{"compound": "BaErO8P2", "space_group": "P-3m1", "method": "MACE-MPA-0 (machine-learned potential)", "bulk modulus B0 [GPa]": 62}
{"compound": "Sb2Sc2Se3Te3", "space_group": "R3m", "system": "(0001) in-plane biaxial strain of -1%", "method": "HSE06+D3", "calculated minimum direct band gap [eV]": 1.026, "strain-induced change in total energy [meV/atom]": 1.863, "⟨σ∥⟩ (tension positive) [GPa]": -1.043}
{"compound": "SrLaVO4", "space_group": "Cmmm", "method": "BLYP", "remark": "doubtful: it includes the strain energy of another functional's geometry", "formation enthalpy [eV per atom]": -3.12}
{"compound": "NiPtCu3", "space_group": "Imm2", "method": "SevenNet-l3i5 (machine-learned potential)", "formation enthalpy [eV per atom]": -0.05}